Computed values

## ScRh4Ga3 (space group R-3m), (10-10) surface, 6.2 Å film
optB88-vdW results
electron work function: 4.4 eV